First-principles data

La3O6Sc (space group R-3, No. 148); SG4; calculated bandgap energy: 4.0 eV
Ti2VMo2 (space group R-3m); SCAN+rVV10; calculated bandgap energy: 0.0 eV
H4Rb4S3Te (space group Cm, No. 8); DFT (LDA); calculated bandgap energy: 1.0 eV
Ge7Sn3 (space group R3m, No. 160); DFT-HSE06; calculated bandgap energy: 0.0 eV
O2SiV (space group R-3m, No. 166); PBEsol+DMFT; calculated bandgap energy: 0.0 eV
HgGa4Sb4Te (space group R3m); DFT-HSE06; calculated bandgap energy: 0.5 eV
Mo3N2 (space group R-3c, No. 167); DFT-PBEsol; calculated bandgap energy: 0.0 eV
As2TiZr (space group P63mc, No. 186); DFT-HSE06; calculated bandgap energy: 0.0 eV
LaHAt2 (space group P63/mmc); DFT (LDA); calculated bandgap energy: 2.6 eV
AlIn2Sb3 (space group P3m1, No. 156); mBJ; calculated bandgap energy: 0.7 eV
Co2FeTa2V (space group C2/m, No. 12); r2SCAN-L; calculated bandgap energy: 0.0 eV
Sc2InAlN4 (space group P3m1); LDA+SOC; calculated bandgap energy: 1.9 eV
h-BN, +3.6% uniaxial strain along [1-100], other dimensions held; GW (G0W0 from HSE06); calculated bandgap energy: 6.1 eV; vs observed: unstrained BN (hexagonal, P63/mmc): band gap = 6.4 eV (approximate)
hexagonal GeO2; GW (G0W0 from r2SCAN); calculated bandgap energy: 6.5 eV; vs observed: band gap = 6.6 eV (hexagonal, quartz type)
S4Se2Sn2Zr (space group P3m1, No. 156), +1.5% uniaxial strain along [11-20]; optB88-vdW; calculated bandgap energy: 0.6 eV
Cs2F5MoO (space group I4mm, No. 107), -2.4% biaxial strain in the (001) plane; DFT-r2SCAN; calculated bandgap energy: 1.6 eV